Computed values

compound & symmetry & case & theory & remark & result \\
\hline
AlIn$_3$As$_4$ & No. 215 & zirconium substitutional on aluminum (ZrAl), chemically ordered alloy & r2SCAN+rVV10 with HSE06 band edges & this method missed its lab check & maximum stable charge state 1 e; q$_{min}$ (lowest stable charge state) 0.00 e \\
wurtzite GaN & P63mc & interstitial K & r2SCAN with HSE06 band edges & a lower state may be missing & maximum stable charge state 1 e; q$_{min}$ (lowest stable charge state) 0.00 e \\
tungstenite (tungsten disulfide) & No. 194 & fluorine interstitial defect (F$_{i}$) & r2SCAN+rVV10 with HSE06 band edges & a lower state may be missing & maximum stable charge state 0.00 e; q$_{min}$ (lowest stable charge state) -1 e \\
BN & F-43m & interstitial F & HSE06 & a lower state may be missing; this method missed its lab check & maximum stable charge state 1 e; q$_{min}$ (lowest stable charge state) -1 e \\
wurtzite BeO & P63mc & S on O's site & r2SCAN with HSE06 band edges & a further charge may be stable; the carriers may be the host's own; a charge may not be stable & maximum stable charge state 4 e \\
alpha-gallium oxide & - & titanium substitutional on gallium (TiGa) & HSE06 & a further charge may be stable; this method missed its lab check & maximum stable charge state 1 e; q$_{min}$ (lowest stable charge state) 0.00 e \\
ζ-niobium pentoxide & - & sodium interstitial defect (Na$_{i}$) & DD-RSH-CAM & a lower state may be missing; a further charge may be stable; this method missed its lab check & maximum stable charge state 1 e; q$_{min}$ (lowest stable charge state) 0.00 e \\
alpha-silicon nitride & No. 159 & zirconium substitutional on silicon (ZrSi), substitutional on Wyckoff letter c (multiplicity 6), nitrogen coordination number 4, mean neighbour distance 1.74 Å & r2SCAN with HSE06 band edges & a further charge may be stable & maximum stable charge state 0.00 e \\
cristobalite-like germanium diselenide & No. 122 & fluorine substitutional on selenium (FSe) & HSE06 & this method missed its lab check & maximum stable charge state 1 e; q$_{min}$ (lowest stable charge state) -1 e \\
ZrO2 & Pca21 & interstitial N & r2SCAN with HSE06 band edges & a lower state may be missing; a further charge may be stable & maximum stable charge state 3 e; q$_{min}$ (lowest stable charge state) -3 e \\
arsenic triselenide & No. 12 & fluorine substitutional on selenium (FSe), Wyckoff position 4i, 3-fold coordinated by As, average bond length 2.64 Å & DD-RSH-CAM & this method missed its lab check & maximum stable charge state 1 e; q$_{min}$ (lowest stable charge state) -1 e \\
α-tellurium dioxide & No. 92 & tantalum substitutional on tellurium (TaTe) & HSE06 & this method missed its lab check & maximum stable charge state 1 e; q$_{min}$ (lowest stable charge state) -1 e \\
beta-silicon carbide & - & copper interstitial defect (Cu$_{i}$) & HSE06 & a lower state may be missing; this method missed its lab check & maximum stable charge state 1 e; q$_{min}$ (lowest stable charge state) 0.00 e \\
In4AsP3 & P-43m & interstitial Al, an ordered alloy & r2SCAN+rVV10 with HSE06 band edges & a further charge may be stable; a lower state may be missing & maximum stable charge state 3 e; q$_{min}$ (lowest stable charge state) 0.00 e \\
HZO & No. 4 & sodium substitutional on zirconium (NaZr), chemically ordered alloy & r2SCAN with HSE06 band edges & a further charge may be stable & maximum stable charge state 0.00 e; q$_{min}$ (lowest stable charge state) -3 e \\
Al$_7$GaN$_8$ & No. 8 & tin substitutional on aluminum (SnAl), ordered-alloy cell, site 4b, N coordination number 4, mean interatomic distance to these N atoms 1.89 Å & DD-RSH-CAM & this method missed its lab check & maximum stable charge state 1 e; q$_{min}$ (lowest stable charge state) -1 e \\
alpha-As2Te3 & C2/m & interstitial Si & r2SCAN+rVV10 with HSE06 band edges & a lower state may be missing; a further charge may be stable; this method missed its lab check & maximum stable charge state 2 e \\
ZnTe & F-43m & Ta on Zn's site & HSE06 & a charge may not be stable & maximum stable charge state 2 e \\
indium gallium zinc oxide & No. 160 & argon interstitial defect (Ar$_{i}$) & HSE06 & the carriers may be the host's own; a lower state may be missing; this method missed its lab check & maximum stable charge state 2 e; q$_{min}$ (lowest stable charge state) 0.00 e \\
rhombohedral antimony telluride & No. 166 & chlorine substitutional on tellurium (ClTe), 3a site, CN = 6 (Sb), d$_{avg}$ = 3.17 Å & r2SCAN+rVV10 with HSE06 band edges & this method missed its lab check & maximum stable charge state 1 e; q$_{min}$ (lowest stable charge state) 0.00 e \\
β-molybdenum disilicide & - & iron interstitial defect (Fe$_{i}$) & HSE06 & a lower state may be missing; a further charge may be stable; this method missed its lab check & maximum stable charge state 0.00 e; q$_{min}$ (lowest stable charge state) -2 e \\
3R-molybdenum disulfide & No. 160 & cobalt substitutional on molybdenum (CoMo) & HSE06 & this method missed its lab check & maximum stable charge state 0.00 e; q$_{min}$ (lowest stable charge state) -2 e \\
magnesium oxide & - & gold substitutional on magnesium (AuMg) & DD-RSH-CAM & a further charge may be stable; this method missed its lab check & maximum stable charge state 3 e \\
polar orthorhombic hafnium oxide & No. 29 & ruthenium substitutional on hafnium (RuHf) & HSE06 & a charge may not be stable; the carriers may be the host's own & maximum stable charge state 3 e \\